Relaxed structures from a DFT study of N on C's site next to a vacancy of Si in SiC (F-43m)

They can include metastable forms and reference structures, such as a clean host or a free molecule. Learned potentials proposed many of the starting structures, and made any amorphous part.

A periodic cell (C127NSi127, net moment 1 μB), relaxed in DD-r2SCAN (15.3% exact exchange):
255
Lattice="-8.6886 8.6886 8.6886 8.6886 -8.6886 8.6886 8.6886 8.6886 -8.6886" pbc="T T T"
Si 6.519 8.683 -6.516
C 9.776 7.599 -5.432
C 7.603 9.772 -5.431
Si 10.859 6.505 -4.353
Si 4.343 4.345 -4.344
Si 8.687 4.341 -4.342
Si 6.517 6.515 -4.345
Si 8.688 8.686 -4.345
C 3.257 3.258 -3.258
C 7.6 3.259 -3.256
C 11.946 3.257 -3.258
C 5.429 5.431 -3.258
C 9.774 5.428 -3.259
C 3.256 7.608 -3.251
C 7.602 7.601 -3.258
C 5.427 9.764 -3.267
Si 4.344 2.173 -2.172
Si 8.688 2.174 -2.171
Si 13.032 2.172 -2.172
Si 2.172 4.344 -2.171
Si 6.515 4.345 -2.171
Si 10.861 4.344 -2.172
Si 4.343 6.518 -2.17
Si 8.688 6.516 -2.172
Si 2.17 8.697 -2.16
Si 6.514 8.689 -2.172
Si 4.33 10.856 -2.18
Si 2.176 13.016 -2.173
C 3.258 1.086 -1.086
C 7.604 1.09 -1.086
C 11.947 1.086 -1.085
C 16.289 1.086 -1.086
C 5.429 3.258 -1.085
C 9.775 3.26 -1.085
C 3.258 5.43 -1.085
C 7.601 5.432 -1.085
C 1.085 7.603 -1.084
C 5.427 7.605 -1.084
C 9.775 7.6 -1.085
C 3.256 9.794 -1.062
C 7.606 9.768 -1.084
C 1.109 11.945 -1.06
Si -0.002 0.001 0.002
Si 4.345 0 -0.001
Si 8.694 0.007 -0.001
Si 13.033 -0.001 0.001
Si 2.171 2.172 -0.001
Si 6.516 2.173 0
Si 10.862 2.174 0
Si 4.344 4.344 0
Si 8.687 4.345 0.001
Si 2.172 6.516 0.001
Si 6.514 6.518 0.001
Si -0.002 8.687 0.003
Si 4.341 8.691 0.002
Si 8.689 8.686 0.001
Si 2.187 10.874 0.048
Si 0.004 13.03 0.003
C 3.256 -1.081 1.09
C 7.613 -1.073 1.085
C 11.946 -1.087 1.086
C 1.085 1.087 1.087
C 5.43 1.086 1.087
C 9.778 1.09 1.086
C 14.121 1.083 1.087
C -1.087 3.258 1.086
C 3.259 3.258 1.085
C 7.602 3.258 1.087
C 11.947 3.259 1.087
C 1.086 5.43 1.085
C 5.429 5.43 1.087
C 9.772 5.433 1.087
C 3.257 7.602 1.087
C 7.594 7.609 1.088
C 1.079 9.767 1.089
C 5.404 9.795 1.088
C -1.085 11.946 1.087
C 1.109 14.093 1.088
C -1.079 16.282 1.087
N 3.132 11.819 1.214
Si 4.33 -2.164 2.177
Si 8.686 -2.171 2.172
Si 2.17 0.003 2.174
Si 6.516 0 2.174
Si 10.86 -0.001 2.171
Si -0.001 2.172 2.172
Si 4.345 2.172 2.174
Si 8.688 2.172 2.172
Si 13.033 2.171 2.173
Si -2.173 4.344 2.172
Si 2.174 4.344 2.17
Si 6.515 4.344 2.173
Si 10.86 4.345 2.173
Si 0 6.516 2.17
Si 4.343 6.516 2.173
Si 8.684 6.52 2.173
Si 2.168 8.685 2.177
Si 6.503 8.698 2.174
Si -0.003 10.857 2.176
Si 4.296 10.874 2.16
Si -2.172 13.032 2.172
Si 2.188 12.986 2.159
Si 0.01 15.192 2.174
C 5.404 11.945 3.238
C 3.256 14.095 3.239
C 7.606 -3.26 3.265
C 11.945 -3.257 3.26
C 5.427 -1.077 3.269
C 9.774 -1.085 3.26
C 14.118 -1.091 3.256
C 3.257 1.088 3.26
C 7.603 1.087 3.261
C 11.946 1.084 3.257
C -3.258 3.258 3.259
C 1.089 3.258 3.255
C 5.432 3.258 3.261
C 9.773 3.258 3.257
C -1.084 5.431 3.255
C 3.259 5.43 3.258
C 7.6 5.43 3.258
C 1.084 7.599 3.26
C 5.428 7.603 3.259
C -1.089 9.774 3.26
C 3.255 9.766 3.267
C 7.597 9.776 3.257
C -3.259 11.948 3.257
C 1.079 11.944 3.266
C -1.085 14.116 3.258
Si 8.689 -4.345 4.347
Si 6.514 -2.172 4.344
Si 10.859 -2.169 4.348
Si 4.342 0.005 4.35
Si 8.688 0 4.347
Si 13.031 -0.005 4.34
Si -2.173 2.171 4.344
Si 2.171 2.173 4.345
Si 6.519 2.172 4.35
Si 10.859 2.17 4.341
Si -4.343 4.345 4.344
Si 0.006 4.346 4.337
Si 4.345 4.344 4.346
Si 8.687 4.343 4.343
Si -2.168 6.521 4.337
Si 2.173 6.516 4.345
Si 6.516 6.517 4.345
Si 0 8.689 4.344
Si 4.341 8.686 4.347
Si 8.686 8.689 4.344
Si -2.173 10.863 4.344
Si 2.168 10.856 4.348
Si 6.503 10.859 4.335
Si 4.341 13.031 4.342
C 5.428 -3.26 5.428
C 9.775 -3.259 5.433
C 3.256 -1.093 5.425
C 7.602 -1.086 5.432
C 1.085 1.084 5.43
C 5.43 1.089 5.435
C 9.776 1.088 5.434
C -1.075 3.259 5.418
C 3.257 3.259 5.432
C 7.61 3.257 5.439
C 11.945 3.255 5.425
C -3.252 5.438 5.42
C 1.088 5.431 5.429
C 5.432 5.429 5.432
C 9.771 5.427 5.427
C -1.085 7.605 5.428
C 3.258 7.6 5.434
C 7.602 7.602 5.431
C -3.258 9.778 5.428
C 1.084 9.773 5.434
C 5.428 9.774 5.43
Si 6.514 -4.345 6.515
Si 4.343 -2.174 6.515
Si 8.688 -2.172 6.518
Si 2.17 -0.004 6.514
Si 6.517 0.001 6.518
Si -0.002 2.172 6.516
Si 4.343 2.174 6.519
Si 8.699 2.17 6.529
Si 2.171 4.344 6.517
Si 6.518 4.344 6.519
Si -2.161 4.365 6.501
Si -4.32 6.531 6.502
Si 0.004 6.521 6.512
Si 4.344 6.515 6.518
Si 8.691 6.515 6.518
Si -6.516 8.688 6.516
Si -2.168 8.696 6.512
Si 2.173 8.688 6.518
Si 6.516 8.688 6.516
C -3.14 3.149 7.472
C -5.525 5.548 7.485
C 5.429 -5.431 7.603
C 9.772 -5.431 7.601
C 3.258 -3.259 7.603
C 7.601 -3.259 7.601
C 5.429 -1.086 7.602
C 3.256 1.084 7.601
C 7.604 1.086 7.605
C 1.083 3.258 7.603
C 5.43 3.259 7.604
C -1.081 5.437 7.596
C 3.257 5.43 7.603
C 7.606 5.428 7.605
C -7.606 7.606 7.606
C -3.252 7.613 7.595
C 1.088 7.604 7.602
C 5.432 7.601 7.604
Si 6.515 -6.517 8.689
Si 4.344 -4.344 8.689
Si 8.687 -4.345 8.688
Si 2.172 -2.173 8.689
Si 6.515 -2.173 8.688
Si 4.343 0 8.688
Si -2.174 2.172 8.701
Si 2.17 2.172 8.688
Si 6.516 2.173 8.689
Si -0.004 4.346 8.687
Si 4.343 4.344 8.689
Si -6.512 6.518 8.706
Si -2.161 6.532 8.668
Si 2.171 6.516 8.689
Si 6.518 6.514 8.689
C 5.429 -3.259 9.775
C 3.257 -1.086 9.775
C 7.6 -1.088 9.774
C 1.085 1.086 9.775
C 5.429 1.087 9.773
C -1.087 3.257 9.776
C 3.256 3.259 9.774
C 1.083 5.43 9.775
C 5.43 5.429 9.774
C -3.14 5.561 9.885
Si 4.344 -2.172 10.861
Si 2.171 0 10.861
Si 6.516 0.001 10.859
Si -0.001 2.172 10.862
Si 4.343 2.175 10.859
Si -2.174 4.332 10.861
Si 2.17 4.345 10.861
Si 4.343 6.514 10.86
C 3.258 -3.258 11.947
C 1.084 -1.085 11.947
C 5.431 -1.083 11.943
C 3.257 1.09 11.943
C 1.085 3.258 11.947
Si 2.173 -2.172 13.034
Si 4.346 0.007 13.026
Si 2.171 2.172 13.033
C 3.26 -1.075 14.108
C 1.084 1.086 14.118
C -1.095 3.257 14.112
Si -0.005 2.171 15.202

A periodic cell (C127NSi127, charge -1, net moment 2 μB), relaxed in DD-r2SCAN (15.3% exact exchange):
255
Lattice="-8.6886 8.6886 8.6886 8.6886 -8.6886 8.6886 8.6886 8.6886 -8.6886" pbc="T T T"
Si 6.52 8.684 -6.515
C 7.603 5.429 -5.43
C 9.777 7.598 -5.433
Si 10.862 6.502 -4.359
Si 4.343 4.345 -4.343
Si 8.685 4.341 -4.341
Si 6.517 6.517 -4.345
Si 4.345 8.691 -4.342
Si 8.689 8.686 -4.345
C 3.258 3.258 -3.258
C 7.598 3.259 -3.254
C 11.945 3.257 -3.258
C 5.429 5.432 -3.257
C 9.774 5.429 -3.259
C 7.601 7.603 -3.257
C 5.423 9.771 -3.261
C 3.256 7.61 -3.25
Si 8.686 2.172 -2.17
Si 13.032 2.172 -2.173
Si 2.171 4.344 -2.172
Si 6.514 4.345 -2.17
Si 10.86 4.344 -2.173
Si 4.343 6.521 -2.169
Si 8.688 6.517 -2.173
Si 2.174 8.703 -2.158
Si 6.514 8.697 -2.17
Si 4.344 10.887 -2.154
Si 2.198 13.033 -2.154
C 3.258 1.085 -1.086
C 7.604 1.089 -1.086
C 11.948 1.086 -1.085
C 16.288 1.087 -1.085
C 5.429 3.258 -1.085
C 9.774 3.26 -1.085
C 3.258 5.43 -1.085
C 7.601 5.432 -1.085
C 1.085 7.604 -1.084
C 5.427 7.607 -1.083
C 9.775 7.6 -1.085
C 3.256 9.798 -1.06
C 1.109 11.945 -1.06
Si 8.691 0.003 0.001
Si 13.033 -0.001 0.001
Si 2.171 2.169 -0.001
Si 6.515 2.17 0.001
Si 10.862 2.174 0.001
Si 4.344 4.344 0
Si 8.687 4.345 0.001
Si 2.172 6.518 0.001
Si 6.513 6.521 0.001
Si -0.004 8.686 0.004
Si 4.341 8.697 0.003
Si 0.008 13.03 0.003
Si 2.186 10.876 0.051
C 3.256 -1.082 1.088
C 7.613 -1.075 1.08
C 11.946 -1.086 1.086
C 1.085 1.087 1.087
C 5.43 1.085 1.086
C 9.778 1.09 1.086
C 14.121 1.084 1.087
C -1.087 3.258 1.086
C 3.259 3.257 1.085
C 7.602 3.258 1.086
C 11.947 3.26 1.087
C 1.086 5.43 1.085
C 5.429 5.43 1.086
C 9.772 5.433 1.087
C 3.256 7.603 1.087
C 7.594 7.61 1.088
C 1.074 9.763 1.089
C 5.404 9.798 1.088
C -1.087 11.946 1.087
C 1.109 14.093 1.088
C -1.079 16.283 1.088
N 3.109 11.798 1.235
Si 8.681 -2.172 2.17
Si 13.032 -2.172 2.172
Si 2.175 -0.003 2.169
Si 6.516 -0.007 2.17
Si 10.86 0.001 2.173
Si 0 2.171 2.173
Si 4.345 2.169 2.173
Si 8.689 2.172 2.173
Si 13.034 2.172 2.176
Si -2.173 4.344 2.175
Si 2.174 4.343 2.17
Si 6.516 4.344 2.172
Si 10.86 4.346 2.176
Si -0.002 6.514 2.172
Si 4.343 6.518 2.172
Si 8.684 6.521 2.174
Si 2.166 8.685 2.178
Si 6.501 8.703 2.17
Si -0.004 10.856 2.178
Si 4.293 10.875 2.158
Si -2.171 13.032 2.172
Si 2.186 12.983 2.158
Si 0.014 15.191 2.17
C 5.404 11.945 3.235
C 3.256 14.093 3.235
C 11.945 -3.256 3.261
C 5.423 -1.083 3.262
C 9.774 -1.085 3.26
C 14.118 -1.088 3.257
C -1.086 1.085 3.259
C 3.257 1.087 3.259
C 7.603 1.086 3.26
C 11.945 1.085 3.258
C -3.259 3.258 3.259
C 1.09 3.259 3.254
C 5.432 3.257 3.261
C 9.773 3.257 3.258
C -1.085 5.431 3.256
C 3.259 5.43 3.258
C 7.6 5.43 3.257
C 1.083 7.598 3.261
C 5.428 7.604 3.259
C -1.091 9.772 3.261
C 3.255 9.763 3.27
C 7.598 9.777 3.256
C -3.259 11.948 3.258
C 1.074 11.944 3.27
Si 8.686 -4.343 4.342
Si 6.514 -2.174 4.336
Si 10.859 -2.168 4.349
Si 4.345 -0.002 4.342
Si 8.689 0.001 4.347
Si 2.171 2.171 4.344
Si 6.52 2.171 4.349
Si 10.864 2.176 4.348
Si 0.003 4.344 4.341
Si 4.345 4.343 4.345
Si 8.69 4.345 4.346
Si -2.173 6.516 4.344
Si 2.172 6.514 4.346
Si 6.517 6.518 4.344
Si -0.003 8.687 4.347
Si 4.34 8.686 4.347
Si 8.685 8.69 4.343
Si -2.175 10.861 4.346
Si 2.166 10.856 4.348
Si 6.501 10.863 4.33
Si 4.341 13.03 4.336
Si -2.173 2.174 4.352
Si -4.343 4.346 4.352
C 5.427 -3.261 5.426
C 9.775 -3.259 5.433
C 3.256 -1.094 5.423
C 7.601 -1.087 5.43
C 1.085 1.085 5.43
C 5.429 1.087 5.433
C 9.777 1.089 5.435
C -1.075 3.264 5.419
C 3.257 3.258 5.431
C 7.609 3.257 5.439
C 11.945 3.257 5.427
C -3.252 5.437 5.422
C 1.088 5.431 5.429
C 5.432 5.429 5.432
C 9.77 5.424 5.428
C -1.085 7.604 5.429
C 3.259 7.599 5.435
C 7.602 7.602 5.431
C -3.258 9.778 5.429
C 1.083 9.772 5.435
C 5.428 9.774 5.429
Si 6.513 -4.345 6.512
Si 4.343 -2.175 6.512
Si 8.688 -2.171 6.516
Si 2.17 -0.004 6.512
Si 6.517 0.001 6.516
Si -0.008 2.174 6.517
Si 4.344 2.172 6.517
Si 8.703 2.174 6.531
Si 2.169 4.344 6.517
Si 6.52 4.344 6.519
Si -2.18 4.353 6.524
Si -4.336 6.509 6.524
Si 0 6.516 6.517
Si 4.344 6.514 6.519
Si 8.697 6.514 6.519
Si -6.515 8.681 6.517
Si -2.173 8.689 6.517
Si 2.172 8.687 6.519
Si 6.517 8.689 6.515
Si -4.346 10.858 6.517
C -3.168 3.19 7.512
C -5.498 5.521 7.512
C 5.429 -5.43 7.603
C 9.772 -5.431 7.6
C 3.258 -3.259 7.603
C 7.601 -3.259 7.601
C 5.429 -1.087 7.601
C -1.084 1.082 7.609
C 3.257 1.084 7.6
C 7.603 1.086 7.604
C 1.085 3.258 7.602
C 5.43 3.258 7.603
C -1.078 5.437 7.596
C 3.258 5.429 7.604
C 7.606 5.428 7.605
C -7.607 7.605 7.609
C -3.252 7.611 7.596
C 1.088 7.604 7.602
C 5.432 7.601 7.604
Si 6.516 -6.516 8.689
Si 4.344 -4.344 8.689
Si 8.687 -4.345 8.688
Si 2.172 -2.172 8.689
Si 6.514 -2.174 8.688
Si -0.002 0.002 8.688
Si 4.343 -0.001 8.688
Si -2.19 2.198 8.689
Si 2.168 2.172 8.687
Si 6.517 2.172 8.689
Si -0.008 4.346 8.687
Si 4.343 4.344 8.689
Si -6.491 6.499 8.688
Si -2.18 6.509 8.68
Si 2.169 6.516 8.69
Si 6.52 6.514 8.689
Si -8.687 8.687 8.688
Si -4.343 8.681 8.687
C 5.429 -3.259 9.775
C 3.258 -1.086 9.775
C 7.598 -1.09 9.774
C 1.086 1.085 9.776
C 5.429 1.086 9.773
C -1.083 3.257 9.776
C 3.257 3.259 9.774
C 1.085 5.431 9.775
C 5.43 5.43 9.775
C -3.168 5.521 9.842
Si -2.19 4.345 10.835
Si -4.344 6.499 10.835
Si 4.343 -2.173 10.863
Si 2.171 0.001 10.861
Si 6.514 -0.002 10.861
Si -0.004 2.176 10.857
Si 4.343 2.174 10.859
Si 2.168 4.346 10.861
C 3.258 -3.258 11.948
C 1.084 -1.085 11.947
C 5.43 -1.084 11.944
C 3.258 1.09 11.943
C 1.086 3.257 11.948
C -1.084 5.424 11.951
Si 2.174 -2.172 13.04
Si 4.343 0.003 13.03
Si 2.171 2.172 13.032
C 3.264 -1.075 14.108
C 1.084 1.086 14.118
C -1.095 3.257 14.112
Si -0.005 2.171 15.201

A periodic cell (C127NSi127, charge -1, net moment 2 μB), relaxed in r2SCAN:
255
Lattice="-8.7133 8.7133 8.7133 8.7133 -8.7133 8.7133 8.7133 8.7133 -8.7133" pbc="T T T"
Si 6.539 8.709 -6.533
C 7.625 5.444 -5.445
C 9.805 7.62 -5.448
Si 4.355 4.358 -4.356
Si 8.71 4.353 -4.354
Si 6.536 6.536 -4.357
Si 10.893 6.521 -4.371
Si 4.357 8.715 -4.355
Si 8.714 8.711 -4.358
C 3.267 3.267 -3.267
C 7.62 3.268 -3.263
C 11.979 3.266 -3.267
C 5.444 5.448 -3.266
C 9.802 5.444 -3.269
C 3.266 7.632 -3.259
C 7.623 7.624 -3.267
C 5.439 9.798 -3.271
Si 8.711 2.178 -2.176
Si 13.069 2.179 -2.179
Si 2.178 4.356 -2.178
Si 6.532 4.357 -2.176
Si 10.891 4.356 -2.179
Si 4.356 6.539 -2.176
Si 8.713 6.536 -2.179
Si 2.18 8.728 -2.164
Si 6.533 8.722 -2.176
Si 4.357 10.918 -2.16
Si 2.204 13.071 -2.16
C 3.267 1.088 -1.089
C 7.625 1.092 -1.089
C 11.982 1.089 -1.088
C 16.334 1.091 -1.088
C 5.444 3.267 -1.088
C 9.802 3.269 -1.088
C 3.267 5.446 -1.088
C 7.622 5.448 -1.088
C 1.088 7.625 -1.087
C 5.443 7.628 -1.086
C 9.803 7.621 -1.088
C 3.266 9.826 -1.063
C 1.112 11.98 -1.063
Si 8.716 0.003 0.001
Si 13.07 -0.001 0.001
Si 2.178 2.175 -0.001
Si 6.534 2.176 0.001
Si 10.893 2.18 0.001
Si 4.356 4.356 0
Si 8.712 4.358 0.001
Si 2.178 6.536 0.001
Si 6.532 6.539 0.001
Si -0.003 8.71 0.004
Si 4.354 8.722 0.003
Si 2.193 10.907 0.05
Si 0.008 13.068 0.003
C 3.266 -1.086 1.091
C 7.635 -1.077 1.084
C 11.98 -1.09 1.089
C 1.088 1.09 1.09
C 5.446 1.088 1.089
C 9.806 1.094 1.089
C 14.161 1.087 1.09
C -1.09 3.267 1.09
C 3.268 3.267 1.088
C 7.623 3.267 1.089
C 11.982 3.269 1.09
C 1.089 5.445 1.088
C 5.445 5.446 1.089
C 9.8 5.448 1.09
C 3.266 7.624 1.091
C 7.616 7.632 1.091
C 1.077 9.791 1.092
C 5.419 9.826 1.09
C -1.09 11.98 1.091
C 1.112 14.133 1.09
C -1.082 16.329 1.091
N 3.12 11.834 1.236
Si 8.706 -2.178 2.177
Si 13.069 -2.179 2.178
Si 2.181 -0.003 2.175
Si 6.535 -0.007 2.177
Si 10.891 0.001 2.18
Si 0 2.177 2.179
Si 4.358 2.175 2.179
Si 8.714 2.178 2.18
Si 13.071 2.178 2.182
Si -2.179 4.356 2.181
Si 2.18 4.356 2.176
Si 6.534 4.356 2.178
Si 10.891 4.358 2.182
Si -0.002 6.533 2.178
Si 4.356 6.536 2.178
Si 8.708 6.54 2.18
Si 2.173 8.71 2.184
Si 6.52 8.728 2.176
Si -0.004 10.887 2.184
Si 4.307 10.907 2.164
Si 2.193 13.02 2.164
Si -2.178 13.07 2.178
Si 0.014 15.234 2.176
C 5.419 11.98 3.245
C 3.266 14.133 3.245
C 7.627 -3.274 3.273
C 11.979 -3.265 3.27
C 5.439 -1.085 3.273
C 9.802 -1.088 3.269
C 14.158 -1.092 3.266
C -1.089 1.087 3.268
C 3.266 1.09 3.268
C 7.624 1.089 3.269
C 11.979 1.088 3.267
C -3.268 3.267 3.269
C 1.093 3.268 3.263
C 5.447 3.266 3.27
C 9.801 3.267 3.267
C -1.088 5.446 3.265
C 3.268 5.445 3.267
C 7.621 5.445 3.266
C 1.086 7.62 3.27
C 5.444 7.625 3.268
C -1.094 9.8 3.27
C 3.264 9.791 3.279
C 7.619 9.805 3.265
C -3.269 11.982 3.267
C 1.077 11.978 3.279
Si 6.533 -2.18 4.349
Si 6.52 10.894 4.342
Si 4.354 13.068 4.348
Si 8.711 -4.356 4.355
Si 10.89 -2.174 4.362
Si 4.357 -0.001 4.355
Si 8.714 0.001 4.36
Si -2.179 2.18 4.364
Si 2.177 2.177 4.356
Si 6.539 2.177 4.362
Si 10.895 2.182 4.36
Si -4.355 4.359 4.365
Si 0.003 4.356 4.353
Si 4.357 4.356 4.358
Si 8.714 4.357 4.358
Si -2.179 6.534 4.357
Si 2.178 6.533 4.359
Si 6.535 6.536 4.356
Si -0.003 8.711 4.359
Si 4.352 8.71 4.36
Si 8.71 8.715 4.355
Si -2.181 10.892 4.359
Si 2.173 10.887 4.36
C 5.443 -3.27 5.442
C 9.803 -3.268 5.449
C 3.266 -1.097 5.439
C 7.623 -1.09 5.446
C 1.089 1.087 5.445
C 5.445 1.091 5.449
C -1.078 3.273 5.434
C 3.267 3.267 5.446
C 11.979 3.266 5.443
C 1.091 5.446 5.444
C 5.447 5.445 5.447
C 9.797 5.44 5.442
C -3.262 5.452 5.439
C -1.089 7.625 5.445
C 7.624 7.624 5.446
C -3.268 9.805 5.444
C 5.444 9.802 5.445
C 9.805 1.092 5.45
C 7.631 3.266 5.454
C 3.268 7.62 5.45
C 1.086 9.8 5.45
Si 6.532 -4.357 6.531
Si 4.356 -2.181 6.531
Si 8.713 -2.177 6.535
Si 2.176 -0.005 6.531
Si 6.536 0.001 6.535
Si -0.008 2.18 6.535
Si 4.356 2.178 6.536
Si 8.728 2.181 6.55
Si -2.186 4.364 6.543
Si 2.175 4.356 6.536
Si 6.539 4.356 6.538
Si -4.35 6.527 6.543
Si -0.001 6.534 6.536
Si 4.357 6.533 6.537
Si 8.721 6.533 6.537
Si -6.534 8.706 6.535
Si -2.179 8.713 6.536
Si 2.178 8.712 6.537
Si 6.535 8.714 6.534
Si -4.358 10.889 6.536
C -3.174 3.195 7.53
C -5.519 5.54 7.53
C 5.445 -5.446 7.624
C 9.8 -5.447 7.622
C 3.267 -3.268 7.624
C 7.622 -3.268 7.622
C 5.444 -1.09 7.622
C -1.086 1.084 7.63
C 3.266 1.087 7.622
C 7.625 1.089 7.626
C 1.087 3.267 7.624
C 5.445 3.268 7.625
C 3.267 5.445 7.625
C 7.628 5.443 7.627
C -1.082 5.452 7.618
C -7.63 7.628 7.63
C -3.262 7.632 7.618
C 1.091 7.626 7.624
C 5.447 7.623 7.625
Si 6.534 -6.535 8.714
Si 4.356 -4.357 8.714
Si 8.712 -4.358 8.713
Si 2.178 -2.179 8.714
Si 6.532 -2.181 8.713
Si -0.002 0.002 8.713
Si 4.355 -0.001 8.713
Si -2.197 2.204 8.712
Si 2.174 2.178 8.712
Si 6.536 2.179 8.714
Si -0.008 4.359 8.712
Si 4.356 4.357 8.714
Si -6.51 6.517 8.712
Si -2.186 6.527 8.706
Si 2.175 6.534 8.714
Si 6.539 6.532 8.714
Si -8.712 8.712 8.713
Si -4.355 8.706 8.712
C 5.444 -3.268 9.803
C 3.267 -1.09 9.803
C 7.62 -1.093 9.802
C 1.089 1.088 9.804
C 5.445 1.089 9.801
C -1.087 3.266 9.804
C 3.266 3.269 9.801
C 1.087 5.446 9.803
C 5.445 5.445 9.802
C -3.174 5.54 9.875
Si 4.355 -2.179 10.894
Si 2.177 0.001 10.892
Si 6.532 -0.002 10.892
Si -0.004 2.182 10.888
Si 4.355 2.18 10.89
Si -2.197 4.358 10.866
Si 2.174 4.358 10.892
Si -4.356 6.517 10.866
C 3.267 -3.267 11.982
C 1.087 -1.088 11.981
C 5.446 -1.088 11.978
C 3.267 1.094 11.977
C 1.089 3.267 11.982
Si 2.179 -2.178 13.077
Si 4.356 0.003 13.067
Si 2.177 2.178 13.069
C 3.272 -1.077 14.148
C 1.087 1.089 14.159
C -1.098 3.266 14.152
Si -0.005 2.177 15.244
